DFT results

With HSEsol, we obtain for tetragonal AgCuBi (I4mm) a calculated VBM–CBM gap of 0.00 eV.
Calculations on triclinic In5GaAs3PSb2 (P1) with HISS yield a calculated VBM–CBM gap of 0.75 eV.
With HISS, we obtain for tetragonal Nb5Mo3 (P4/mmm) (ε_biax = +1% in the (100) plane) a calculated VBM–CBM gap of 0.00 eV.
Calculations on monoclinic Mg2BeS3 (Cc) with DFT-PBEsol yield a calculated VBM–CBM gap of 3.21 eV.
Calculations on cubic ordered Mg0.75Hg0.25Te (P-43m) with DFT-PBEsol yield a calculated VBM–CBM gap of 1.17 eV.
Calculations on triclinic NaAuHPS4 (P1) with DD-r2SCANH yield a calculated VBM–CBM gap of 4.57 eV.
With mBEEF, we obtain for L10 IrMn (P4/mmm) (+1.8% shear strain between [110] and [001]) a calculated VBM–CBM gap of 0.00 eV.
With DFT (LDA), we obtain for orthorhombic Zr4PbGe (Imma) a calculated VBM–CBM gap of 0.00 eV.
With B1WC, we obtain for orthorhombic B4PAsSb2 (Pmm2) a calculated VBM–CBM gap of 1.06 eV.
With hybrid DFT (HSE06), we obtain for trigonal WSeTe (P-3m1) a calculated VBM–CBM gap of 0.00 eV.
Calculations on tetragonal NbPt6Sn (P4/mmm) with rMS-RPBEl yield a calculated VBM–CBM gap of 0.00 eV.
With hybrid DFT (HSE06), we obtain for triclinic Fe4GaZn (P-1) a calculated VBM–CBM gap of 0.00 eV.